crystal, symmetry, system, functional, remark, result
orthorhombic tungsten diphosphide, -, -1% isotropic strain within the (100) plane, r²SCAN, -, wavenumber of the lowest-lying optical phonon at the Brillouin zone centre (negative if imaginary) 166.4 1/cm
Ag5Sn, C2, -2% isotropic strain within the (100) plane, PET-MAD-S 1.6 (machine-learned potential), -, wavenumber of the lowest-lying optical phonon at the Brillouin zone centre (negative if imaginary) 63.42 1/cm
Cd4SSe2Te, R3m, using the Hg4SSe2Te cell parameters, PET-OMat-S (machine-learned potential), -, wavenumber of the lowest-lying optical phonon at the Brillouin zone centre (negative if imaginary) 27.87 1/cm
Pb2CdSnSe4, R3m, "ε_[0001] = +1.6%, uniaxial", MACE-MPA-0 (machine-learned potential), -, wavenumber of the lowest-lying optical phonon at the Brillouin zone centre (negative if imaginary) 35.70 1/cm
Ca2HgCuP2, P-6m2, -, PET-MAD-S 1.6 (machine-learned potential), -, wavenumber of the lowest-lying optical phonon at the Brillouin zone centre (negative if imaginary) -63.36 1/cm
ScZr2ZnN, P4/mmm, -, HSE, -, wavenumber of the lowest-lying optical phonon at the Brillouin zone centre (negative if imaginary) 136.3 1/cm
potassium aluminate, Pna2_1, -, GGA-PBEsol, -, wavenumber of the lowest-lying optical phonon at the Brillouin zone centre (negative if imaginary) 67.75 1/cm
K2SrSiO4, I-42m, -, MACE-MPA-0 (machine-learned potential), -, wavenumber of the lowest-lying optical phonon at the Brillouin zone centre (negative if imaginary) 30.49 1/cm
VRuO4, Cmmm, using the TaRuO4 cell parameters, HSE, -, wavenumber of the lowest-lying optical phonon at the Brillouin zone centre (negative if imaginary) -272.5 1/cm
CaLaPd6Au4, Immm, -, r²SCAN, -, wavenumber of the lowest-lying optical phonon at the Brillouin zone centre (negative if imaginary) -26.80 1/cm
SrPt2Hg3, P6/mmm, +1.12% shear strain between [0001] and [11-20], HSE, -, wavenumber of the lowest-lying optical phonon at the Brillouin zone centre (negative if imaginary) 28.64 1/cm
YCu2Al3, P6/mmm, -, AM05, -, wavenumber of the lowest-lying optical phonon at the Brillouin zone centre (negative if imaginary) 122.0 1/cm
Cu2Ga3, P-3m1, +2.25% uniaxial strain along [0001], HSE, -, wavenumber of the lowest-lying optical phonon at the Brillouin zone centre (negative if imaginary) 85.09 1/cm
Ba4O3, P-43m, -, BEEF-vdW, -, wavenumber of the lowest-lying optical phonon at the Brillouin zone centre (negative if imaginary) 74.66 1/cm
TaV5, Cmmm, -, MACE-MPA-0 (machine-learned potential), -, wavenumber of the lowest-lying optical phonon at the Brillouin zone centre (negative if imaginary) 119.8 1/cm
W3VSi2C6, P3m1, pressure: 2.5 GPa, GGA-PBEsol, -, wavenumber of the lowest-lying optical phonon at the Brillouin zone centre (negative if imaginary) 29.49 1/cm
Mg3HgTe4, P-43m, -, HSE, -, wavenumber of the lowest-lying optical phonon at the Brillouin zone centre (negative if imaginary) 35.62 1/cm
Sc2AlGaN4, R3m, -, r²SCAN, -, wavenumber of the lowest-lying optical phonon at the Brillouin zone centre (negative if imaginary) 116.4 1/cm; ε_∞ (isotropic average) 7.860; polarization-averaged long-wavelength refractive index 2.804
aluminum phosphide, I4mm, -, GGA-PBEsol, -, wavenumber of the lowest-lying optical phonon at the Brillouin zone centre (negative if imaginary) 289.2 1/cm
LaIr3Pt2, P6/mmm, -, r²SCAN, -, wavenumber of the lowest-lying optical phonon at the Brillouin zone centre (negative if imaginary) 50.43 1/cm
Mn2FeGa, P4/mmm, -, HISS, doubtful: it relaxed to a cell whose proportions differ from the given one's by over 8%, wavenumber of the lowest-lying optical phonon at the Brillouin zone centre (negative if imaginary) 153.7 1/cm
L12 TaRh3, -, -, LDA, -, wavenumber of the lowest-lying optical phonon at the Brillouin zone centre (negative if imaginary) 134.4 1/cm
Ta2VN3, P-62c, -, r²SCAN, -, wavenumber of the lowest-lying optical phonon at the Brillouin zone centre (negative if imaginary) 152.6 1/cm
BaP2B2O7, R-3m, -, PET-OMAD-S (machine-learned potential), -, wavenumber of the lowest-lying optical phonon at the Brillouin zone centre (negative if imaginary) -27.01 1/cm